Formula & Symmetry & Method & Imaginary part of the interband dielectric function at 0.5 eV & Imaginary part of the interband dielectric function at 0.75 eV & Imaginary part of the interband dielectric function at 1 eV & Imaginary part of the interband dielectric function at 1.25 eV & Imaginary part of the interband dielectric function at 1.5 eV & Imaginary part of the interband dielectric function at 2 eV \\
\hline
Hf3GeN2 & P63/mmc & r2SCAN & 55 & 50 & 39 & 38 & 37 & 31 \\